Simulation summary

[DFT-HSE06] rhombohedral VPt2Al4 in R-3m (remark: not the ground state): density of states within about 0.4 eV of the Fermi level = 0.303 states/eV per atom, largest spin moment on one atom = 2.498 μB
[DFT (LDA)] rhombohedral Hf3TiSe8 in R-3m: density of states within about 0.4 eV of the Fermi level = 0.209 states/eV per atom
[DFT (LDA)] rhombohedral Sc3Ag3VSe8 in R-3m: density of states within about 0.4 eV of the Fermi level = 0.368 states/eV per atom, spin polarisation near the Fermi level = 63.93 %, largest spin moment on one atom = 1.219 μB
[optPBE-vdW] orthorhombic Mn3Zn11 in Immm, under biaxial strain of -3% in the (001) plane: density of states within about 0.4 eV of the Fermi level = 0.522 states/eV per atom, spin polarisation near the Fermi level = -25.40 %, largest spin moment on one atom = 3.018 μB